Cs2AgPbCl6 (space group I4/m)
functional: DFT (PBEsol)
density of states within about 0.4 eV of the Fermi energy: 0.166 states/eV per atom